DFT results

PBEsol gives orthorhombic Al$_2$CoY(001) surface in Cmcm (10.5 Å film) an electronic density of states near the Fermi level (within about 0.2 eV) of 0.598 states/eV per atom.

PBEsol+D3(BJ) predicts that a neutral P vacancy (3-fold site) in monoclinic CaP$_4$ in P2$_1$/c (30-atom cell) has a calculated energy gap between occupied and unoccupied states of 0.072 eV.

PBEsol gives orthorhombic Ca$_2$PN$_3$(001) surface in Cmce (11.2 Å film) an EA of 1.60 eV.

PET-OMat-S (machine-learned potential) predicts that a Sc dopant on a Nd site in hexagonal Pt$_5$Nd in P6/mmm (1 in 6) has a ΔE$_{sub}$ of 1.38 eV.